Computed values

| Crystal | Space group | Case | Functional | Remark | Result |
|---|---|---|---|---|---|
| Mo2WMn6Si3 | C2/m, No. 12 | - | r2SCAN | - | N(E) within ~0.4 eV of E_F 0.491 states/eV per atom |
| Ga3AlN3P | R3m, No. 160 | - | SevenNet-l3i5+D3(BJ) (machine-learned potential) | - | Hill shear modulus 56.26 GPa; Hill-averaged Young's modulus 148.4 GPa; single-crystal elastic constant C11 224.7 GPa; single-crystal elastic constant C12 98.04 GPa; single-crystal elastic constant C13 85.32 GPa; single-crystal elastic constant C33 241.4 GPa |
| HfZr6N7 | R-3m, No. 166 | at 9 GPa | PBEsol | - | computed electronic band gap 0.00 eV |
| MoCo2Ni | I-4m2, No. 119 | - | r2SCAN | - | N(E) within ~0.2 eV of E_F 0.678 states/eV per atom; Fermi-surface average of v_F 2.938 10⁵ m/s; DOS spin polarization near E_F 19.30 %; largest atomic spin magnetic moment 1.532 μB |
| CsLaSi2O6 | P4/mmm, No. 123 | - | PBEsol | - | mean atomic volume 10.7 Å³/atom |
| CaSb | P6_3/mmc, No. 194 | - | LAK | doubtful: the k-mesh, or the interpolation on it, may be too coarse | mean atomic volume 33.9 Å³/atom |
| Nb3W4Mo | I4/mmm, No. 139 | I4/mmm configuration, 50% heteroatomic pairs | PBEsol | - | N(E) within ~0.4 eV of E_F 0.517 states/eV per atom; energy difference ΔE with respect to the P4/mmm ordered configuration -1.877 meV per atom |
| Cu4Zn5 | I4/mmm | +2% biaxial strain in the (001) plane | PBEsol | - | N(E) within ~0.2 eV of E_F 0.226 states/eV per atom; ⟨σ_∥⟩ (tension positive) 1.261 GPa |
| Cs2KMoBrCl5 | I4mm | - | BLYP | - | mean atomic volume 34.6 Å³/atom |
| ZnY2Pd3 | P4/mmm, No. 123 | biaxial ε_∥ = +1%, (001) plane | PET-OMat-S (machine-learned potential) | - | energy relative to the unstrained structure 1.177 meV per atom; ⟨σ_∥⟩ (tension positive) 0.974 GPa |
| iron monosilicide | P2_1/c, No. 14 | under uniaxial strain of +1.6% in the [100] direction | LDA | - | N(E) within ~0.2 eV of E_F 0.912 states/eV per atom; DOS spin polarization near E_F -28.81 %; largest atomic spin magnetic moment 0.837 μB |
| indium monobismuthide | P4/mmm, No. 123 | - | PBEsol | doubtful | Fermi-surface average of v_F 8.626 10⁵ m/s |
| rock salt yttrium monoarsenide | - | - | LDA | - | bulk elastic modulus 91 GPa |
| CsRbK2Sr4Bi4 | I4mm, No. 107 | - | r2SCAN | - | mean atomic volume 47.8 Å³/atom |
| Ga2Mg5Bi | I4/mmm, No. 139 | (001) biaxial strain, ε_∥ = +1.6%, ε_⊥ = 0 | PET-OMAD-S (machine-learned potential) | - | energy relative to the unstrained structure 2.949 meV per atom; ⟨σ_∥⟩ (tension positive) 1.332 GPa |
| WTi2IrO8 | Cmm2, No. 35 | at 15 GPa | PET-OMat-S (machine-learned potential) | - | mean atomic volume 10.5 Å³/atom |
| MoRu2Al6 | Fmmm, No. 69 | - | SevenNet-l3i5 (machine-learned potential) | - | formation enthalpy -0.56 eV atom⁻¹ |
| Al4Si2SeS | P1 | - | HSE06 | - | mean atomic volume 22.6 Å³/atom |
| CaHF | P-43m | - | PET-OMat-S (machine-learned potential) | - | mean atomic volume 13.8 Å³/atom |
| Cs2NaSbO4 | I-4, No. 82 | - | LAK | - | computed minimum direct energy gap 3.481 eV |
| Cs2NaLi2Br5 | P-1, No. 2 | - | HSE06 | doubtful: it includes the strain energy of another functional's geometry | energy difference ΔE with respect to the C2/m ordered configuration 30.00 meV per atom |
| BePb3Te3S | R3m, No. 160 | - | TASK | - | computed minimum direct energy gap 1.774 eV |
| Y2NBi | P4/nmm, No. 129 | - | r2SCAN | - | mean atomic volume 23.4 Å³/atom |
| CaRh3Ge2 | P6/mmm | -3% uniaxial strain along [0001] | PBEsol | doubtful: the k-mesh, or the interpolation on it, may be too coarse | N(E) within ~0.2 eV of E_F 0.311 states/eV per atom |